At the r2SCAN shifted to the HSE06 gap level, PtGaS in #4 shows a refractive index at 589 nm (at 16° from c) of 3.29, a refractive index at 589 nm (at 41° from a) of 4.11 and a refractive index at 589 nm (along b) of 4.32.
According to DFT (r2SCAN), FeGaCm3S7 in P63 has an energy above hull of 2 meV/atom, a cohesive energy of 4.98 eV/atom, a density of 7.07 g/cm³, a net moment of 0.00 μB per formula unit and a formation energy with spin-orbit coupling of -1.671 eV/atom.
At the DFT (r2SCAN) level, Fr2HgH4 in #62 shows a mean Bader charge (Fr) of 0.80 e, a mean Bader charge (Hg) of 0.06 e and a mean Bader charge (H) of -0.42 e.
According to DFT (r2SCAN), Ca2Ni3PtSi4 in #115 has a mean Bader charge (Ca) of 1.38 e, a mean Bader charge (Ni) of -0.67 e, a mean Bader charge (Pt) of -1.71 e and a mean Bader charge (Si) of 0.24 e.
At the r2SCAN+rVV10 level, GdI2 in P63/mmc shows an electron mass (in the ab plane) of 29 m_e.
At the DFT (r2SCAN) level, Ru2RhGa3 in #65 shows a nearest neighbours (Ru–Ga) of 2.57 Å and a nearest neighbours (Rh–Ga) of 2.60 Å.
At the DFT (r2SCAN) level, NdRu2P2 in #139 shows a permittivity at 633 nm (ε1) of 5.5 and a permittivity at 633 nm (ε2) of 11.
At the DFT (r2SCAN) level, DyPdBi in F-43m shows a volume of 25 Å³/atom.
At the r2SCAN+rVV10 level, C8H10K2N2Zn in C2/c shows an electrons per atom (filled shells, K 3p) of 6.0, a band centre from the valence band top (filled shells, K 3p) of -11.37 eV, an electrons per atom (filled shells, Zn 3d) of 9.9, a band centre from the valence band top (filled shells, Zn 3d) of -4.56 eV, an electrons per atom (filled shells, C 2p) of 3.1 and a band centre from the valence band top (filled shells, C 2p) of -1.92 eV.
At the DFT (r2SCAN) level, HfZrCoIr in #216 shows a volume of 17 Å³/atom.
According to r2SCAN+U+rVV10, CsCuPuCl6 in #5 has a mean Bader charge (Cs) of 0.89 e, a mean Bader charge (Cu) of 0.66 e, a mean Bader charge (Pu) of 2.23 e and a mean Bader charge (Cl) of -0.63 e.
At the DFT (r2SCAN) level, HfTi4S8 in R-3m shows a field gradient Vzz (Hf) of 3.60 ×10²¹ V/m², a field gradient's asymmetry (Hf) of 0.00, a quadrupole coupling size (Hf) of 293 MHz and a highest NQR line (Hf) of 62.8 MHz.